First-principles data

Al2OSc6 [Fm-3m, #225], oxygen-site selenium (Se_O), substituted fraction x = 1/4 / HSE12 / average DOS within approximately ±0.4 eV of the Fermi level: 0.723 states/eV per atom